First-principles data

r²SCAN run on interstitial C near the interface of SiO2 on 4H-SiC(11-20), 2.5 Å into the amorphous SiO2 from interface 2, bonded to 2 O + 1 Si at charge +2, bonded to 2 O + 1 Si at charge -2 (remark: one site in one model; includes a wider rearrangement of the stack; the defect moves or rebonds away from this site; the same calculation in HSE06 missed its lab check) finished: transition level above valence band of 4H-SiC (+1/0) = 0.62 eV